Computed values

CrBr2 in P-3m1 | rev-vdW-DF2 | calculated bandgap energy: 0.00 eV
TiZnO₂Cl₂ in No. 25 | GW (G0W0@PBE) | calculated bandgap energy: 4.48 eV